Computed values

Formula	Space group	Case	Theory	Remark	Result
S6 Ti1 Zr2	P-3m1, trigonal	-	DFT-r2SCAN	-	calculated widest gap near the Fermi level 0.618 eV; calculated gap between filled and empty levels 0.618 eV
Fe1 Ni4 Pd6 Ru1	C2/m, monoclinic	-	DFT-PBEsol	doubtful: it relaxed to a cell whose proportions differ from the given one's by over 8%	volume 13 Å³/atom
Mg2 Pd1 Sr1	Cmcm, orthorhombic	neutral Sr-site vacancy, relative to the pure elements, supercell of 32 atoms	DFT-HSE06	doubtful: it includes the strain energy of another functional's geometry	formation energy 2.1 eV
YInAlN3	P21	neutral Al vacancy, 36-atom cell	evGW0@r²SCAN	-	calculated widest gap near the Fermi level 1.364 eV; calculated gap between filled and empty levels 1.364 eV
Mg2 Ni2 Sc3	-	(110)-oriented slab, ca. 11 Å thick, in the ordered crystal's own setting, outermost Mg sites occupied by In	DFT-r2SCAN	doubtful	work function 3.9 eV
Ge1 Sc2 Te4	I-4m2, tetragonal	-	DFT-HSE06	-	lattice constant a 5.890 Å; lattice constant c 11.66 Å; density 5.525 g/cm³; mean distance to the nearest neighbour 2.895 Å; shortest distance between two atoms 2.869 Å
Pt2 Sc1 Si2	P4/nmm, tetragonal	-	MS0	-	density of states within about 0.2 eV of the Fermi level 0.459 states/eV per atom
Mg2C3	Pnnm	(100) surface, 13.2 Å film	HSE12s	-	electron affinity 3.3 eV
B2 Co1 Ga1 O6	R-3, rhombohedral	neutral O-site vacancy, cell size N_atoms = 40	DD-PBE0	doubtful	calculated widest gap near the Fermi level 1.135 eV
Hf2 Zn1	I4/mmm, tetragonal	substitutional Zr on the Hf site, substitution level 1/18	DFT-r2SCAN	-	lattice constant a 3.234 Å; lattice constant c 11.23 Å; mean distance from the doped site to its 12 nearest neighbours 3.081 Å; change in volume per atom 0.257 %
Zr3IrRh2Zn3	P-62m	-	DFT-PBEsol	without LO-TO splitting	highest zone-center phonon frequency 230 cm-1
H4CuBO4Cl	P4/n	Ge substituting for B, 1 in 4	WC	doubtful: it includes the strain energy of another functional's geometry	substitution energy 2.6 eV
Au1 Br5 La4	C2/m, monoclinic	-	DFT-r2SCAN	-	lattice constant a 19.06 Å; lattice constant b 4.233 Å; lattice constant c 8.964 Å; density 5.463 g/cm³; mean distance to the nearest neighbour 3.053 Å; β of the conventional cell 104.4 °
Hf1 Zn5 Zr4	P4/mmm, tetragonal	substitutional Ta on the Hf site, substitution level 1/4	DFT-PBEsol	-	density of states within about 0.4 eV of the Fermi level 0.515 states/eV per atom
I1 Si2 Te2	P-1, triclinic	two-dimensional (2D) nanosheet, 2-layer	HSE12	-	calculated smallest direct gap 2.812 eV
Ti2Co	Fd-3m	-	vdW-DF2	-	density of states within about 0.4 eV of the Fermi level 1.321 states/eV per atom
Co2 Cu3 Ni1	P3m1, trigonal	-	PET-OMat-S (machine-learned potential)	-	shear modulus (Hill average) 68.25 GPa; Young's modulus (Hill average) 180.6 GPa; elastic constant C11 282.1 GPa; elastic constant C12 145.7 GPa; elastic constant C13 93.18 GPa; elastic constant C33 301.3 GPa
Cd2Si2Sb3As	C2	-	DFT-HSE06	-	shear modulus (Hill average) 28.76 GPa; Young's modulus (Hill average) 73.59 GPa; energy of mixing from CdSiAs2 and CdSiSb2 in the I-42d structure 12.80 meV/atom; Poisson's ratio (Hill average) 0.279; longitudinal speed of sound in a polycrystal 4.231 km/s; transverse speed of sound in a polycrystal 2.341 km/s
C1 La5 Se4	I4, tetragonal	substitutional P on the Se site, substitution level 1/12	PET-MAD-S 1.6 (machine-learned potential)	-	substitution energy 0.7 eV
(010)-oriented Al2 Co3 Ti1 surface	Cmmm, orthorhombic	6.1-Å-thick slab	BEEF-vdW	doubtful: it includes the strain energy of another functional's geometry	surface energy 2.2 J/m2
Fr2 I4 Sn1	-	(100)-oriented slab, thickness: approx. 9 Å, indexing: ordered cell	DFT-PBEsol	-	lattice constant a 6.139 Å; lattice constant b 19.16 Å; mean distance to the nearest neighbour 3.284 Å; height between the outermost atoms 6.308 Å
Al2 Ti1	P6_3/mmc, hexagonal	-	BEEF-vdW	doubtful: it includes the strain energy of another functional's geometry	formation energy -0.3 eV/atom
Al1 Ba2 Li1 S4	P2_1/m, monoclinic	-	DFT-PBEsol	-	hole mass (harmonic mean over directions) 0.696 m_e; shear modulus (Hill average) 21.34 GPa; Young's modulus (Hill average) 55.53 GPa; Poisson's ratio (Hill average) 0.301; longitudinal speed of sound in a polycrystal 4.463 km/s
ilmenite-type magnesium metagermanate	-	substitutional W on the Ge site, substitution level 1/8	mBEEF	-	net spin moment of the cell 2 μB; largest spin moment on one atom 1.532 μB
dicopper trioxide (Cu2O3)	Fdd2, orthorhombic	(010)-oriented surface, 8.9-Å-thick slab	DFT-HSE06	-	calculated band gap 1.5 eV
Ni1 O4 U1	Imma, orthorhombic	neutral O-site vacancy (next to 1 Ni and 2 U), cell size N_atoms = 24	DD-r²SCANH	doubtful: the moment doesn't fit the electron count, so bands are partly filled on this k-mesh	calculated widest gap near the Fermi level 0.569 eV; calculated gap between filled and empty levels 0.000 eV; net spin moment of the cell 6.25 μB; largest spin moment on one atom 1.689 μB
Ga6Al2N5As3	P1	neutral Ga-on-Al antisite (next to 4 N), 32-atom cell, from the pure elements	DFT-PBEsol	doubtful: it relaxed to a cell whose proportions differ from the given one's by over 8%	formation energy 1.4 eV
RbAu2PSe4	I222	(010) surface, 16.0 Å film	DFT-r2SCAN	-	surface energy 0.1 J/m2
Ge1 Ho1 Ti1	P4/nmm, tetragonal	-	HSE12	-	net magnetic moment 1.8 μB/atom
Ga1 Ge1 Mn1	P4/nmm, tetragonal	substitutional Pt on the Ge site, substitution level 1/8	DFT-r2SCAN	-	density of states within about 0.4 eV of the Fermi level 0.447 states/eV per atom; spin polarisation near the Fermi level 0.54 %; net spin moment of the cell 18.96 μB; largest spin moment on one atom 2.751 μB
(11-20)-oriented Au1 La1 O1 surface	R-3m, rhombohedral	10.1-Å-thick slab	DFT (LDA)	-	electron affinity 3.2 eV
(11-20)-oriented Cl6 Mn2 Pb1 surface	P-31m, trigonal	9.7-Å-thick slab	DFT-r2SCAN	-	net magnetic moment 1.1 μB/atom